Computed values

r2SCAN run on amorphous In2O3, In atom (neighbours O at 2.10, 2.11, 2.14, 2.16 and 2.25 Å; nearest metal In at 3.23 Å; 2.61 Å from the defect) at interstitial H (charge +1; as a hydroxyl; nearest metals In at 2.6 Å, In at 2.7 Å, In at 2.7 Å, In at 2.9 Å and In at 2.9 Å) (remark: such values missed their lab check, which had only other elements; a learned potential made the glass) finished: quadrupole coupling C_Q of ¹¹⁵In = -202 MHz, field-gradient asymmetry η = 0.80
HSE06 on r²SCAN geometries run on amorphous phase of In-Ga-Zn-O with 10:1:1 cation stoichiometry, In atom (bonded to 6 O; to 5 O without the defect; 3.04 Å from the defect) at an O vacancy with one H 3.1 Å away (charge -1; as H on metal; the missing O was bonded to 4 In; the metals nearest to the vacant site are In at 1.7 Å, In at 1.9 Å, In at 2.2 Å, In at 3.1 Å and In at 3.7 Å) (remark: such values missed their lab check, which had only other elements; a learned potential made the glass; it may ionize in a larger cell; metals trap two of the electrons, and in HSE06 such forms are almost never as stable as charge +1) finished: quadrupole coupling C_Q of ¹¹⁵In = -288 MHz
LAK on r²SCAN geometries run on amorphous In-Ga-O with In:Ga = 2:1, In atom (bonded to 5 O; 3.65 Å from the defect) at an O vacancy holding two H (charge +2; as one H on metal and a hydroxyl; the missing O was bonded to 2 In and 1 Ga; nearest metals Ga at 1.9 Å, In at 2.2 Å, In at 2.2 Å, In at 3.4 Å and In at 3.7 Å) (remark: such values missed their lab check, which had only other elements; a learned potential made the glass) finished: quadrupole coupling C_Q of ¹¹⁵In = 318 MHz
LAK on r²SCAN geometries run on low-density amorphous InGaZnO4 (5.24 g/cm³), In atom (bonded to 5 O; 3.43 Å from the defect) at an O vacancy with one H 4.2 Å away (charge -1; as H on metal; the missing O was bonded to 2 In and 1 Zn; the metals nearest to the vacant site are In at 1.6 Å, In at 1.8 Å, Zn at 2.2 Å, Zn at 2.6 Å and In at 3.4 Å) (remark: such values missed their lab check, which had only other elements; a learned potential made the glass; metals trap two of the electrons, and in HSE06 such forms are almost never as stable as charge +1) finished: quadrupole coupling C_Q of ¹¹⁵In = 102 MHz
r2SCAN run on amorphous phase of In-Ga-Zn-O with 3:1:1 cation stoichiometry, In atom (bonded to 7 O; 3.98 Å from the defect) at an O vacancy holding one H (charge -1; as H on metal; the missing O was bonded to 2 In and 2 Zn; nearest metals Zn at 1.9 Å, In at 2.2 Å, In at 2.3 Å, Zn at 2.3 Å and Zn at 3.0 Å) (remark: such values missed their lab check, which had only other elements; a learned potential made the glass; it may ionize in a larger cell; metals trap two of the electrons, and in HSE06 such forms are almost never as stable as charge +1; the sign means little, as η is near 1) finished: quadrupole coupling C_Q of ¹¹⁵In = -144 MHz, field-gradient asymmetry η = 0.98
r2SCAN run on amorphous phase of In-Ga-Zn-O with 2:1:1 cation stoichiometry, In atom (bonded to 4 O and 1 H; to 5 O without the defect; 1.86 Å from the defect) at an O vacancy holding two H (charge 0; as two H on metals; the missing O was bonded to 1 In, 2 Ga and 1 Zn; nearest metals Ga at 1.7 Å, Zn at 1.8 Å, In at 2.2 Å, Ga at 3.1 Å and In at 3.7 Å) (remark: such values missed their lab check, which had only other elements; a learned potential made the glass) finished: quadrupole coupling C_Q of ¹¹⁵In = 220 MHz, field-gradient asymmetry η = 0.28
r2SCAN run on amorphous In-Zn-O with In:Zn = 1:2, In atom (bonded to 5 O; 3.16 Å from the defect) at interstitial H (charge +1; as a hydroxyl; nearest metals Zn at 2.4 Å, Zn at 2.5 Å, In at 2.7 Å, In at 2.7 Å and Zn at 3.0 Å) (remark: such values missed their lab check, which had only other elements; a learned potential made the glass) finished: quadrupole coupling C_Q of ¹¹⁵In = -132 MHz, field-gradient asymmetry η = 0.83
LAK on r²SCAN geometries run on amorphous phase of In-Ga-Zn-O with 1:2:1 cation stoichiometry, In atom (bonded to 5 O and 1 H; to 5 O without the defect; 2.00 Å from the defect) at an O vacancy holding one H (charge +1; as H on metal; the missing O was bonded to 1 In and 2 Ga; nearest metals Ga at 1.9 Å, In at 2.1 Å, Ga at 2.4 Å, Zn at 2.8 Å and In at 3.6 Å) (remark: such values missed their lab check, which had only other elements; a learned potential made the glass) finished: quadrupole coupling C_Q of ¹¹⁵In = -313 MHz
HSE06 on r²SCAN geometries run on amorphous In-Zn-O with In:Zn = 5:1, In atom (bonded to 6 O; 3.64 Å from the defect) at two interstitial H from a split H2 (charge 0; as one H on metal and a hydroxyl; the metals nearest to either H are In at 1.8 Å, Zn at 2.3 Å, Zn at 2.4 Å, In at 2.8 Å and In at 2.8 Å) (remark: such values missed their lab check, which had only other elements; a learned potential made the glass) finished: quadrupole coupling C_Q of ¹¹⁵In = 122 MHz
HSE06 on r²SCAN geometries run on amorphous In-Ga oxide (In:Ga = 3:1), In atom (bonded to 6 O; to 5 O without the defect; 3.92 Å from the defect) at an O vacancy holding two H (charge +2; as one H on metal and a hydroxyl; the missing O was bonded to 4 In; nearest metals In at 2.2 Å, In at 2.2 Å, In at 2.2 Å, In at 2.7 Å and In at 3.8 Å) (remark: such values missed their lab check, which had only other elements; a learned potential made the glass; the sign means little, as η is near 1) finished: quadrupole coupling C_Q of ¹¹⁵In = 315 MHz
HSE06 on r²SCAN geometries run on amorphous phase of In-Ga-Zn-O with 2:1:3 cation stoichiometry, In atom (bonded to 6 O; 3.33 Å from the defect) at interstitial H (charge -1; as H on metal; nearest metals In at 1.8 Å, Ga at 1.9 Å, Zn at 2.5 Å, Zn at 3.2 Å and In at 3.3 Å) (remark: such values missed their lab check, which had only other elements; a learned potential made the glass; usually not the lowest form at this charge; includes a lasting rearrangement of the glass) finished: quadrupole coupling C_Q of ¹¹⁵In = -202 MHz
r2SCAN run on amorphous phase of In-Ga-Zn-O with 1:3:2 cation stoichiometry, In atom (bonded to 5 O; 3.84 Å from the defect) at interstitial H (charge -1; as a hydroxyl; nearest metals Zn at 2.7 Å, Ga at 2.7 Å, Ga at 2.9 Å, In at 2.9 Å and Ga at 3.2 Å) (remark: such values missed their lab check, which had only other elements; a learned potential made the glass; metals trap two of the electrons, and in HSE06 such forms are almost never as stable as charge +1) finished: quadrupole coupling C_Q of ¹¹⁵In = 234 MHz, field-gradient asymmetry η = 0.82
LAK on r²SCAN geometries run on amorphous phase of In-Ga-Zn-O with 4:1:1 cation stoichiometry, In atom (bonded to 5 O; 3.14 Å from the defect) at an O vacancy (charge 0; the missing O was bonded to 3 In; nearest metals In at 1.7 Å, In at 2.1 Å, In at 2.5 Å, In at 3.1 Å and In at 3.1 Å) (remark: such values missed their lab check, which had only other elements; a learned potential made the glass; it may ionize in a larger cell) finished: quadrupole coupling C_Q of ¹¹⁵In = -273 MHz
r²SCAN with semicore states run on amorphous phase of In-Ga-Zn-O with 1:4:1 cation stoichiometry, In atom (bonded to 6 O at 2.14 to 2.44 Å), undefected host, quenched structure no. 3 (remark: such values missed their lab check, which had only other elements; a learned potential made the glass) finished: quadrupole coupling C_Q of ¹¹⁵In = 171 MHz
LAK on r²SCAN geometries run on amorphous phase of In-Ga-Zn-O with 3:2:1 cation stoichiometry, In atom (bonded to 6 O; 2.97 Å from the defect) at interstitial H (charge -1; as H on metal; nearest metals In at 1.8 Å, In at 1.9 Å, In at 2.7 Å, In at 3.0 Å and Zn at 3.2 Å) (remark: such values missed their lab check, which had only other elements; a learned potential made the glass; usually not the lowest form at this charge) finished: quadrupole coupling C_Q of ¹¹⁵In = 195 MHz
LAK on r²SCAN geometries run on amorphous phase of In-Ga-Zn-O with 2:3:1 cation stoichiometry, In atom (bonded to 7 O; to 6 O without the defect; 2.68 Å from the defect) at interstitial H (charge +1; as a hydroxyl; nearest metals Zn at 2.5 Å, In at 2.7 Å, Zn at 2.7 Å, In at 2.8 Å and Ga at 3.1 Å) (remark: such values missed their lab check, which had only other elements; a learned potential made the glass; includes a lasting rearrangement of the glass) finished: quadrupole coupling C_Q of ¹¹⁵In = 58 MHz
LAK on r²SCAN geometries run on amorphous In-Zn oxide (In:Zn = 2:1), In atom (bonded to 5 O; to 6 O without the defect; 2.81 Å from the defect) at an O vacancy holding one H (charge +1; as H on metal; the missing O was bonded to 3 In and 1 Zn; nearest metals Zn at 2.0 Å, In at 2.1 Å, In at 2.2 Å, In at 2.8 Å and In at 3.5 Å) (remark: such values missed their lab check, which had only other elements; a learned potential made the glass; the sign means little, as η is near 1) finished: quadrupole coupling C_Q of ¹¹⁵In = 276 MHz
LAK on r²SCAN geometries run on amorphous phase of In-Ga-Zn-O with 3:1:2 cation stoichiometry, In atom (bonded to 6 O; 3.07 Å from the defect) at an O vacancy holding two H (charge +2; as one H on metal and a hydroxyl; the missing O was bonded to 1 In and 2 Zn; nearest metals Zn at 1.9 Å, Zn at 2.0 Å, In at 2.1 Å, In at 3.3 Å and Ga at 3.4 Å) (remark: such values missed their lab check, which had only other elements; a learned potential made the glass) finished: quadrupole coupling C_Q of ¹¹⁵In = -280 MHz
HSE06 on r²SCAN geometries run on amorphous phase of In-Ga-Zn-O with 5:1:3 cation stoichiometry, In atom (bonded to 6 O; 3.27 Å from the defect) at interstitial H (charge -1; as H on metal; nearest metals Zn at 1.7 Å, In at 1.9 Å, In at 2.7 Å, In at 3.3 Å and Ga at 3.3 Å) (remark: such values missed their lab check, which had only other elements; a learned potential made the glass; usually not the lowest form at this charge) finished: quadrupole coupling C_Q of ¹¹⁵In = -240 MHz
r2SCAN run on amorphous In-Ga-Zn oxide (In:Ga:Zn = 5:1:6), In atom (bonded to 6 O; 3.16 Å from the defect) at interstitial H (charge +1; as a hydroxyl; nearest metals In at 2.4 Å, Zn at 2.5 Å, In at 2.6 Å, In at 2.7 Å and In at 3.0 Å) (remark: such values missed their lab check, which had only other elements; a learned potential made the glass; the sign means little, as η is near 1) finished: quadrupole coupling C_Q of ¹¹⁵In = -127 MHz, field-gradient asymmetry η = 0.95
r2SCAN run on amorphous In-Ga-O with In:Ga = 1:1, In atom (bonded to 6 O; 3.74 Å from the defect) at an O vacancy (charge 0; the missing O was bonded to 3 In and 1 Ga; nearest metals In at 1.6 Å, In at 2.0 Å, Ga at 2.4 Å, In at 2.4 Å and In at 3.7 Å) (remark: such values missed their lab check, which had only other elements; a learned potential made the glass) finished: quadrupole coupling C_Q of ¹¹⁵In = 325 MHz, field-gradient asymmetry η = 0.65
LAK on r²SCAN geometries run on amorphous In-Ga-O with In:Ga = 1:5, In atom (bonded to 7 O; to 6 O without the defect; 3.41 Å from the defect) at an O vacancy with two H 3.9 and 4.1 Å away (charge 0; as two H on metals; the missing O was bonded to 3 Ga; the metals nearest to the vacant site are Ga at 2.1 Å, Ga at 2.1 Å, Ga at 2.8 Å, Ga at 2.9 Å and Ga at 2.9 Å) (remark: such values missed their lab check, which had only other elements; a learned potential made the glass; includes a lasting rearrangement of the glass; the sign means little, as η is near 1) finished: quadrupole coupling C_Q of ¹¹⁵In = 181 MHz
r2SCAN run on amorphous In-Zn-O with In:Zn = 1:1, In atom (bonded to 5 O; 3.71 Å from the defect) at interstitial H (charge -1; as H on metal; nearest metals In at 1.8 Å, In at 1.9 Å, Zn at 2.9 Å, Zn at 3.0 Å and Zn at 3.2 Å) (remark: such values missed their lab check, which had only other elements; a learned potential made the glass; usually not the lowest form at this charge) finished: quadrupole coupling C_Q of ¹¹⁵In = 132 MHz, field-gradient asymmetry η = 0.85
LAK on r²SCAN geometries run on amorphous phase of In-Ga-Zn-O with 2:1:2 cation stoichiometry, In atom (bonded to 6 O at 2.12 to 2.33 Å), undefected host, quenched structure no. 5 (remark: such values missed their lab check, which had only other elements; a learned potential made the glass) finished: quadrupole coupling C_Q of ¹¹⁵In = -196 MHz